{"formula": "trigonal zirconium tantalum aluminum carbide Zr₂Ta₂AlC₃", "sg": "P3m1", "case": "Ta_Zr× (site 2 of 4), 48-atom host supercell", "xc": "HSE06", "N(E) within ~0.4 eV of EF [states/eV per atom]": 0.249}
{"formula": "triclinic manganese gold oxide MnAuO₃", "sg": "P-1", "xc": "GAM", "remark": "not the ground state", "calculated energy of the lowest unoccupied state relative to the highest occupied state [eV]": 0.056}
{"formula": "orthorhombic intermetallic CaAg₂Sn", "sg": "Pmmn", "case": "Sr_Ca, on 1 of 8 sublattice sites", "xc": "HSE06", "remark": "doubtful: it relaxed to a cell whose proportions differ from the given one's by over 8%", "N(E) within ~0.4 eV of EF [states/eV per atom]": 0.210}
{"formula": "monoclinic intermetallic Pt₅In", "sg": "C2/m", "case": "(100)-oriented surface, 9.2 Å slab", "xc": "r²SCAN+SOC", "work function Φ [eV]": 5.3}
{"formula": "rhombohedral yttrium scandium aluminum nitride YSc₂AlN₄", "sg": "R-3m", "xc": "ωB97X", "calculated maximum gap around the Fermi energy [eV]": 5.699, "calculated energy of the lowest unoccupied state relative to the highest occupied state [eV]": 5.699}
{"formula": "Sc2InAlN4", "sg": "P4mm", "xc": "r²SCAN+D3(BJ)", "formation energy per atom [eV atom⁻¹]": -1.4}
{"formula": "rhombohedral SnGeO₃", "sg": "R-3", "xc": "MACE-MPA-0 (machine-learned potential)", "remark": "doubtful: it includes the strain energy of another functional's geometry", "formation energy per atom [eV atom⁻¹]": -1.5}
{"formula": "Y6P2Sb3As", "sg": "Cm", "xc": "r2SCAN", "formation energy per atom [eV atom⁻¹]": -1.6}